First-principles data

HSE06 run on BaZn2Bi2 in I4/mmm, tetragonal finished: bulk modulus = 43 GPa
MACE-MPA-0 (machine-learned potential) run on AuSn2Sb in R3m, rhombohedral finished: bulk modulus = 50 GPa
PET-OMat-S (machine-learned potential) run on Cs2NaTiBr6 in Fm-3m, cubic finished: bulk modulus = 15 GPa
LDA run on BiBr3 in R-3, rhombohedral finished: bulk modulus = 16 GPa
CHGNet 0.3.0 (machine-learned potential) run on Ni2BiSbO8 in Imm2 finished: bulk modulus = 115 GPa
MACE-MPA-0 (machine-learned potential) run on Cr2Ti3Hf2N7 in R3m, rhombohedral finished: bulk modulus = 238 GPa
vdW-DF2 run on ordered Zn0.5Hg0.5Se in Cm, monoclinic finished: bulk modulus = 38 GPa
PET-MAD-S 1.6+D3(BJ) (machine-learned potential) run on Ba4Cd4P4BrCl3 in R3m, rhombohedral finished: bulk modulus = 29 GPa
GGA-PBEsol run on In2SiO5 in P-1, triclinic finished: bulk modulus = 123 GPa
rVV10 run on WOBr2I2 in C2/m, monoclinic finished: bulk modulus = 31 GPa
SevenNet-l3i5 (machine-learned potential) run on Hf2NbAg in P4/mmm, tetragonal (remark: doubtful: it relaxed to a cell whose proportions differ from the given one's by over 8%) finished: bulk modulus = 121 GPa
PET-OMat-S (machine-learned potential) run on IrAg2CuAl4 in P3m1 finished: bulk modulus = 115 GPa
PET-MAD-S 1.6 (machine-learned potential) run on ordered Mg0.4Zn0.6Se in I-4m2, tetragonal finished: bulk modulus = 55 GPa
PET-OMAD-S+D3(BJ) (machine-learned potential) run on Al2NP in Pmc21 finished: bulk modulus = 132 GPa
SevenNet-l3i5 (machine-learned potential) run on Sc4InGaN2 in P-6m2, hexagonal finished: bulk modulus = 106 GPa
PET-OMAD-S (machine-learned potential) run on Sc5N4 in R-3m, rhombohedral finished: bulk modulus = 151 GPa